Calculated properties

[PBEsol] Sr2AuIn3 [Cm]: heat of formation = -0.57 eV atom⁻¹